First-principles data

HSE12 run on A15 IrTi3, Re substitutional on Ir (Re(Ir)), substitution level 1/8 finished: density of states N(E) averaged over approximately E_F ± 0.4 eV = 0.768 states/eV per atom
PBEsol run on GaZnPd2Sr (space group I-4m2), neutral Ga self-interstitial (Ga(i)), 25-atom host supercell finished: density of states N(E) averaged over approximately E_F ± 0.4 eV = 0.445 states/eV per atom
r2SCAN run on GaCu2Hf2 (space group P4/mbm), Li substitutional on Ga (Li(Ga)), substitution level 1/6 finished: density of states N(E) averaged over approximately E_F ± 0.4 eV = 0.597 states/eV per atom
PBEsol run on Mo12Rh3Pb (space group Fm-3) finished: density of states N(E) averaged over approximately E_F ± 0.4 eV = 0.935 states/eV per atom, energy relative to the composition-weighted average of Mo3Rh and Mo3Pb in their Pm-3n forms = -0.038 meV atom⁻¹